At the r²SCAN level, the (100) surface of Mo₂RuNi [No. 139] (3.8 Å thin film) (remark: doubtful) shows a density of states within about 0.2 eV of the Fermi level of 0.950 states/eV per atom.
At the r²SCAN+rVV10 level, a neutral carbon vacancy defect (2-fold site) in PbC₄O₄ [No. 141] (simulation box of 36 atoms) shows a net spin moment of the cell of 2 μB and a largest spin moment on one atom of 0.685 μB.